Computed values

Within r²SCAN, the (111) surface of L12 Mn3Sb (Pm-3m) is found to have a work function of 4.03 eV. The (11-22) surface plane of intermetallic YGa2 (P6/mmm) was studied in r²SCAN, where its work function equals 4.02 eV. Within r²SCAN+rVV10, the (10-12) surface of AlB2-type BaGa2 (P6/mmm) is found to have a work function of 2.53 eV. Within r²SCAN, the (114) surface plane of intermetallic TiAl3 (I4/mmm) is found to have a work function of 4.27 eV.